tetragonal ZrGeSb (P4/nmm), (001) slab, outermost layer Sb, subsurface Zr
functional: r²SCAN
azimuthally averaged tensile surface stress: 0.3 N/m